DFT results

SrCuO2 in Cmcm; r²SCAN; gap slope with pressure 1.5 meV/GPa; calculated gap slope with log volume -0.14 eV; calculated least direct gap slope with log volume -0.24 eV; log moment slope with log volume -0.02; hydrostatic bulk modulus 91.5 GPa
Fe₂(PO₄)Cl in C2/c, no. 15; r²SCAN+U; gap slope with pressure -29.2 meV/GPa; calculated gap slope with log volume 2.67 eV; calculated least direct gap slope with log volume 2.65 eV; log moment slope with log volume 0.04; hydrostatic bulk modulus 91.4 GPa
AgInO(SeO₄) in C2/c, no. 15; r²SCAN; gap slope with pressure 10.4 meV/GPa; calculated gap slope with log volume -0.65 eV; calculated least direct gap slope with log volume -0.10 eV; hydrostatic bulk modulus 62.8 GPa
C₄H₁₀CaN₈O₆ in P1̄, no. 2; r²SCAN+rVV10; gap slope with pressure -94.3 meV/GPa; calculated gap slope with log volume 2.37 eV; calculated least direct gap slope with log volume 2.87 eV; hydrostatic bulk modulus 25.1 GPa